First-principles data

Q: What does r²SCAN+rVV10 give for GeAs$_{2}$S (Pmn2$_{1}$, No. 31)?
A: The electron effective mass for density of states calculations is 0.42 m_0, the minimum directional electron effective mass is 0.12 m_0, the heaviest principal electron mass is 1.29 m_0, the splitting between the lowest and next conduction bands at the conduction band minimum is 1.63 eV, the m*$_{DOS}$,h is 1.28 m_0 and the smallest principal effective mass of holes is 0.24 m_0.

Task: estimate the r²SCAN+rVV10 result for chalcopyrite AgFeSe$_{2}$.
Answer: electron effective mass for density of states calculations 1.64 m_0, minimum directional electron effective mass 1.19 m_0, heaviest principal electron mass 1.91 m_0, splitting between the lowest and next conduction bands at the conduction band minimum 0.18 eV, m*$_{DOS}$,h 1.13 m_0 and smallest principal effective mass of holes 0.68 m_0

Task: estimate the r²SCAN+D4 result for Cu$_{3}$I$_{2}$Cl (Imm2, No. 44).
Answer: electron effective mass for density of states calculations 0.22 m_0, minimum interband spacing to the next-higher band over near-edge electron states 2.24 eV, minimum directional electron effective mass 0.22 m_0, heaviest principal electron mass 0.24 m_0, splitting between the lowest and next conduction bands at the conduction band minimum 2.42 eV and m*$_{DOS}$,h 1.43 m_0

Task: estimate the r²SCAN+rVV10 result for thallium indium sulfide (TlInS$_{2}$) (P6$_{3}$/mmc, No. 194).
Answer: electron effective mass for density of states calculations 1.42 m_0, minimum directional electron effective mass 0.35 m_0, heaviest principal electron mass 2.87 m_0, splitting between the lowest and next conduction bands at the conduction band minimum 0.00 eV, m*$_{DOS}$,h 1.11 m_0 and smallest principal effective mass of holes 0.15 m_0

Q: What does r²SCAN+D4 give for AgHgAlSe$_{3}$ (C222$_{1}$, No. 20)?
A: The electron effective mass for density of states calculations is 0.18 m_0, the minimum interband spacing to the next-higher band over near-edge electron states is 0.87 eV, the minimum directional electron effective mass is 0.16 m_0, the heaviest principal electron mass is 0.23 m_0, the splitting between the lowest and next conduction bands at the conduction band minimum is 0.96 eV and the m*$_{DOS}$,h is 5.28 m_0.

Q: What does r2SCAN give for lithium zinc orthogermanate (Li$_{2}$ZnGeO$_{4}$) (Pmn2$_{1}$, No. 31)?
A: The electron effective mass for density of states calculations is 0.40 m_0, the minimum directional electron effective mass is 0.36 m_0, the heaviest principal electron mass is 0.45 m_0, the splitting between the lowest and next conduction bands at the conduction band minimum is 3.08 eV, the m*$_{DOS}$,h is 7.04 m_0 and the smallest principal effective mass of holes is 4.01 m_0.

Task: estimate the r2SCAN result for Tl2ZnGeO4 (I-4).
Answer: electron effective mass for density of states calculations 2.49 m_0, minimum directional electron effective mass 0.64 m_0, heaviest principal electron mass 1.39 m_0, splitting between the lowest and next conduction bands at the conduction band minimum 1.25 eV, m*$_{DOS}$,h 2.31 m_0 and smallest principal effective mass of holes 1.82 m_0

Q: What does r²SCAN+rVV10 give for In$_{2}$ZrCl$_{6}$ (P$\bar{3}$1m, No. 162)?
A: The electron effective mass for density of states calculations is 12.25 m_0, the minimum directional electron effective mass is 4.57 m_0, the heaviest principal electron mass is 10.1 m_0, the splitting between the lowest and next conduction bands at the conduction band minimum is 0.00 eV, the m*$_{DOS}$,h is 0.97 m_0 and the smallest principal effective mass of holes is 0.48 m_0.

Task: estimate the r2SCAN result for NaCuHfSe$_{3}$ (Cmcm, No. 63).
Answer: electron effective mass for density of states calculations 0.96 m_0, minimum directional electron effective mass 0.21 m_0, heaviest principal electron mass 2.69 m_0, splitting between the lowest and next conduction bands at the conduction band minimum 0.16 eV, m*$_{DOS}$,h 1.29 m_0 and smallest principal effective mass of holes 0.21 m_0

Q: What does r²SCAN+rVV10 give for CaSb$_{2}$O$_{4}$ (C2/m, No. 12)?
A: The electron effective mass for density of states calculations is 2.14 m_0, the minimum directional electron effective mass is 0.72 m_0, the heaviest principal electron mass is 7.44 m_0, the splitting between the lowest and next conduction bands at the conduction band minimum is 0.23 eV, the m*$_{DOS}$,h is 2.21 m_0 and the smallest principal effective mass of holes is 0.72 m_0.

Task: estimate the r²SCAN+D4 result for LiBiO2 (Pnma).
Answer: electron effective mass for density of states calculations 0.78 m_0, minimum interband spacing to the next-higher band over near-edge electron states 0.00 eV, minimum directional electron effective mass 0.24 m_0, heaviest principal electron mass 2.16 m_0, splitting between the lowest and next conduction bands at the conduction band minimum 0.12 eV and m*$_{DOS}$,h 1.74 m_0

Task: estimate the r²SCAN+rVV10 result for CsTlGe$_{2}$I$_{6}$ (R3, No. 146).
Answer: electron effective mass for density of states calculations 0.58 m_0, minimum directional electron effective mass 0.26 m_0, heaviest principal electron mass 0.54 m_0, splitting between the lowest and next conduction bands at the conduction band minimum 0.20 eV, m*$_{DOS}$,h 0.16 m_0 and smallest principal effective mass of holes 0.15 m_0

Task: estimate the r2SCAN result for LaYO$_{2}$Te (Cmcm, No. 63).
Answer: electron effective mass for density of states calculations 5.09 m_0, minimum directional electron effective mass 2.57 m_0, heaviest principal electron mass 8.01 m_0, splitting between the lowest and next conduction bands at the conduction band minimum 0.23 eV, m*$_{DOS}$,h 2.94 m_0 and smallest principal effective mass of holes 0.39 m_0

Q: What does r2SCAN give for GeBrCl$_{4}$ (P$\bar{3}$, No. 147)?
A: The electron effective mass for density of states calculations is 5.08 m_0, the smallest principal electron effective mass from r2SCAN is 0.25 m_0, the splitting between the lowest and next conduction bands at the conduction band minimum is 2.18 eV, the m*$_{DOS}$,h is 13.88 m_0, the smallest principal effective mass of holes is 2.21 m_0 and the splitting between the top two valence bands at the VBM is 0.02 eV.

Task: estimate the r2SCAN result for NaGe$_{3}$P$_{3}$ (Pmc2$_{1}$, No. 26).
Answer: electron effective mass for density of states calculations 0.40 m_0, minimum directional electron effective mass 0.34 m_0, heaviest principal electron mass 0.50 m_0, splitting between the lowest and next conduction bands at the conduction band minimum 0.84 eV, m*$_{DOS}$,h 2.14 m_0 and smallest principal effective mass of holes 0.58 m_0

Q: What does r²SCAN+D4 give for WSe2 (P-6m2)?
A: The electron effective mass for density of states calculations is 2.10 m_0, the minimum interband spacing to the next-higher band over near-edge electron states is 0.81 eV, the minimum directional electron effective mass is 0.64 m_0, the heaviest principal electron mass is 0.65 m_0, the splitting between the lowest and next conduction bands at the conduction band minimum is 0.97 eV and the m*$_{DOS}$,h is 1.30 m_0.